Calculated properties

| Compound | Symmetry | Case | Method | Remark | Result |
|---|---|---|---|---|---|
| perovskite cell of 8 SrTiO3 units with 4 of its strontium atoms replaced by barium | - | one quasi-random cell, (001) film clamped to the lattice of SrRuO3, space group P42mc | DFT-LDA | not checked against measurements; for one orientation of the dopants | energy cost of straining the stress-free cell 7.3 meV per formula unit; average in-plane stress (tensile positive) -2.7 GPa; externally imposed biaxial lattice strain (tension taken as positive) -0.94 % |
| VC | Fm-3m | H migration by the interstitial mechanism, no tunneling, under 1 bar of H2, as if the solution stayed dilute and no compound formed | r2SCAN + harmonic transition-state theory | not checked against measurements; run without spin, though r2SCAN would give the crystal moments | log10 permeability in atoms/(m·s) at 100 °C -8.2; log10 permeability in atoms/(m·s) at 400 °C 4.2; log10 permeability in atoms/(m·s) at 800 °C 10.0 |
| the gas-phase dissociative electron attachment e⁻ + Hf(NMe2)2(OMe) → Hf(NMe2)(OMe)⁻ + NMe2 | - | - | ωB97M-V//ωB97X-D3(BJ) | not checked against measurements | thermochemical threshold Eth(0 K) 3.60 eV |
| reaction RuCp2* + O* → Ru(Cp)* + cyclo[CH(O)CHCHCHCH]* on Ru(0001) precovered with 5.0 O per nm² | - | cell cross-section 1.59 nm^2 | r2SCAN+rVV10//rev-vdW-DF2 | the same calculation in rev-vdW-DF2 missed its lab check on clean surfaces' barriers; a lower path, on which other bonds change too, may exist; the barrier may be too low, as DFT didn't follow the whole path; only an estimate, as no saddle converged | ΔE‡ from the separately adsorbed reactants 2.05 eV |
| (benzene)(1,3-cyclohexadiene)ruthenium adsorbed on hydroxylated monoclinic HfO2(-111), with 2.3 terminal OH and 2.3 bridging OH per nm² | - | molecular adsorption, coverage 0.76 nm⁻² | RPBE-D3//r2SCAN+rVV10 | not checked against measurements | adsorption energy, defined as E(adsorbate/surface) − E(surface) − E(free adsorbate) -0.85 eV |
| gas-phase dissociative electron attachment e⁻ + In(dmp) → In + dmp⁻ | - | dmp: 3-dimethylaminopropyl | ωB97M-V//ωB97X-D3(BJ) | not checked against measurements | thermochemical threshold Eth(0 K) 2.43 eV |
| S2Ta3 | #39 | r2SCAN-optimized geometry with lattice parameters c < a < b | HSE06 + Boltzmann transport with a constant mean free path | the same calculation in r2SCAN missed its lab check; its Fermi surface is small, so slight doping could change this greatly; it may really have a gap in this method; so anisotropic that a polycrystal's value can lie far from the mean | apparent charge-carrier density from the modulus of the mean Hall constant at 295 K 0.0395 ×10²² cm⁻³; μH/λ at 295 K (mean free path λ in nm) 2.73 cm²/Vs |
| HBr-covered InP(110) (0.7 HBr/nm², initially bare) | - | removal of one surface atom as InBr(g), 1.47 nm^2 surface supercell | r2SCAN+rVV10 | not checked against measurements; an upper bound | energy cost of removal at the easiest site found, with any ligands abstracted from the surface 2.98 eV |
| the Zr adatom on Si-terminated CrB-type ZrSi(010) | - | ideal cut, lowest-energy termination | DFT (r2SCAN) | this method missed its lab check on pure metals' adatoms; uses lower magnetic states in which it wasn't relaxed | Em∥, migration barrier in the [001] direction 0.30 eV; E_f + Em, diffusion ∥ [001], stoichiometric, 300 °C 2.93 eV; migration energy barrier transverse to [001] 0.17 eV; activation energy for diffusion perpendicular to [001] (formation + migration), stoichiometric crystal at 300 °C 2.80 eV |
| gas-phase reaction AsH2(NH2) → AsH + NH3 | - | - | transition-state theory on ωB97M-V//PBE0-D3(BJ) | not checked against measurements; the products need a change of spin | log10 of the first-order rate coefficient at the high-pressure limit, in s⁻¹, at 200 °C -8.9; log10 of the first-order rate coefficient at the high-pressure limit, in s⁻¹, at 300 °C -5.0; log10 of the first-order rate coefficient at the high-pressure limit, in s⁻¹, at 400 °C -2.2 |
| second intermediate (Int2) for HF2⁻ attack on YCl2(H2O)-OY(OH)2(H2O) (a cluster representing Y2O3) leading to Y–O bond rupture in water | - | 3 further explicit waters, etchant at 1 mol/L, a path on which the metal first binds the new group; at this point: with the bond whole and a new group other than water on the metal | ωB97M-V/SMD//B3LYP-D4 | - | Wiberg bond index of the Y–O bond to the leaving group 0.45; IAO charge on the central Y atom 1.20 e; partial charge on the leaving oxygen from intrinsic atomic orbital analysis -0.84 e |
| solid Ga(C6H14PSe2)3 (C6H14PSe2 has SMILES CC(C)P(=[Se])([Se-])C(C)C) | - | molecular crystal, sp. gr. P21/c, Z(primitive) = 4 | rev-vdW-DF2 | - | crystal density 1.988 g/cc; unique-axis cell parameter 20.671 Å |
| reaction Ti(CH3CH(CH3)O)2* → Ti(CH3CH(CH3)O)(CH3C(CH3)O)* + H* on N/Ti-terminated TiN(100) | - | - | harmonic transition-state theory on RPBE//rev-vdW-DF2 | the barrier may be too low, as DFT didn't follow the whole path | log10 of the forward rate constant in s⁻¹ at 200 °C -0.6; log10 of the forward rate constant in s⁻¹ at 300 °C 1.7; log10 of the forward rate constant in s⁻¹ at 400 °C 3.3 |
| *CF3 → *CF2 + *F over W(110) | - | - | rev-vdW-DF2 | not checked against measurements | ΔrE for separately adsorbed species -0.94 eV |
| amorphous Ga-Zn oxide (Ga:Zn = 2:1) | - | Ga atom (neighbours O at 1.81, 1.83, 1.86 and 1.96 Å; nearest metal Zn at 2.74 Å; 4.65 Å from the defect) at an O vacancy (charge +1; the missing O was bonded to 3 Ga; nearest metals Ga at 1.8 Å, Ga at 1.9 Å, Ga at 2.7 Å, Ga at 3.4 Å and Zn at 3.4 Å) | DFT (r2SCAN) | not checked against measurements; a learned potential made the glass; this method's Ga and In couplings were 30 to 70% too small in two measured radicals; the isotropic part lacks core polarization; this form is never the stable one in HSE06 | isotropic hyperfine coupling a_iso of gallium-69 109 MHz; ⁶⁹Ga principal hyperfine coupling (smallest in magnitude) 106 MHz; ⁶⁹Ga HFC tensor principal value of intermediate magnitude 106 MHz; ⁶⁹Ga hyperfine principal value (largest in magnitude) 116 MHz |
| free pair of neutral yttrium and barium atoms | - | lowest unrestricted SCF solution located | scalar-relativistic CCSD(T) | unlike r2SCAN's | number of unpaired electrons (nα − nβ) at r = 0.7 Å 1; number of unpaired electrons (nα − nβ) at r = 1.5 Å 3; number of unpaired electrons (nα − nβ) at r = 2.6 Å 1 |